formula & symmetry & method & result \\
\hline
cubic Ga1 O6 Sr2 Tc1 & Fm3̄m, #225 & r2SCAN & avg. Bader charge (Sr) 1.64 e; avg. Bader charge (Ga) 2.06 e; avg. Bader charge (Tc) 2.32 e; avg. Bader charge (O) -1.27 e \\
TlSrZnBr5 & C2/c & r2SCAN+rVV10 & avg. Bader charge (Tl) 0.73 e; avg. Bader charge (Sr) 1.59 e; avg. Bader charge (Zn) 1.04 e; avg. Bader charge (Br) -0.67 e \\
Sc4Ni3Pt & R-3m & r2SCAN & avg. Bader charge (Sc) 1.54 e; avg. Bader charge (Ni) -1.35 e; avg. Bader charge (Pt) -2.11 e \\
monoclinic As1 La2 Pd6 & C2/m, #12 & r2SCAN & avg. Bader charge (La) 1.58 e; avg. Bader charge (Pd) -0.47 e; avg. Bader charge (As) -0.30 e \\
monoclinic Ag3 In2 La4 & C2/m, #12 & r2SCAN & avg. Bader charge (La) 1.23 e; avg. Bader charge (Ag) -0.97 e; avg. Bader charge (In) -1.02 e \\
tetragonal Ir1 N1 Si1 Sr1 & P4/nmm, #129 & r2SCAN & avg. Bader charge (Sr) 1.52 e; avg. Bader charge (Ir) -1.60 e; avg. Bader charge (Si) 2.19 e; avg. Bader charge (N) -2.11 e \\
Li3PaSn2Se6 & C2/m & r2SCAN & avg. Bader charge (Li) 0.91 e; avg. Bader charge (Pa) 2.14 e; avg. Bader charge (Sn) 0.98 e; avg. Bader charge (Se) -1.14 e \\
monoclinic Ca1 O12 P3 Ti1 V1 & Cc, #9 & r2SCAN+U & avg. Bader charge (Ca) 1.69 e; avg. Bader charge (Ti) 2.49 e; avg. Bader charge (V) 2.09 e; avg. Bader charge (P) 3.91 e; avg. Bader charge (O) -1.50 e \\
hexagonal As4 Rh6 Yb1 & P6̄m2, #187 & r2SCAN & avg. Bader charge (Yb) 1.49 e; avg. Bader charge (Rh) -0.20 e; avg. Bader charge (As) -0.07 e \\
orthorhombic Ca1 Pd2 Si1 & Pnma, #62 & r2SCAN & avg. Bader charge (Ca) 1.39 e; avg. Bader charge (Pd) -0.77 e; avg. Bader charge (Si) 0.14 e \\
Ca2Ir2Sn2B & C2/m & r2SCAN & avg. Bader charge (Ca) 1.44 e; avg. Bader charge (Ir) -1.50 e; avg. Bader charge (Sn) -0.08 e; avg. Bader charge (B) 0.28 e \\
Cu3Zn3Te2O12 & I213 & r2SCAN+U & avg. Bader charge (Cu) 1.27 e; avg. Bader charge (Zn) 1.39 e; avg. Bader charge (Te) 3.40 e; avg. Bader charge (O) -1.23 e \\